Computed values

Q: What does transition-state theory with Eckart tunneling on ωB97M-V//ωB97X-D3(BJ) give for the gas-phase abstraction Ir(acac)(CO)2 + OH → Ir(CH3C(O)CHC(CH2)O)(CO)2 + H2O (acac: acetylacetonate) (remark: not checked against measurements)?
A: The log₁₀[k∞(100 °C)/(cm³ molec⁻¹ s⁻¹)] is -13.1, the log₁₀[k∞(200 °C)/(cm³ molec⁻¹ s⁻¹)] is -13.0, the log₁₀[k∞(300 °C)/(cm³ molec⁻¹ s⁻¹)] is -12.9 and the log₁₀[k∞(400 °C)/(cm³ molec⁻¹ s⁻¹)] is -12.8.

Q: What does transition-state theory with Eckart tunneling on PBE0-D3(BJ)//ωB97X-D3(BJ) give for the gas-phase protolysis Al(CH3CH(CH3)O)(CH3)2 + HCOOH → Al(CH3CH(CH3)O)(HCOO)(CH3) + CH4 (remark: the same calculation in ωB97M-V missed its lab check on rates; overstated, as the saddle lies below the reactants)?
A: The log₁₀[k∞(100 °C)/(cm³ molec⁻¹ s⁻¹)] is -9.4, the log₁₀[k∞(200 °C)/(cm³ molec⁻¹ s⁻¹)] is -9.4, the log₁₀[k∞(300 °C)/(cm³ molec⁻¹ s⁻¹)] is -9.9 and the log₁₀[k∞(400 °C)/(cm³ molec⁻¹ s⁻¹)] is -10.7.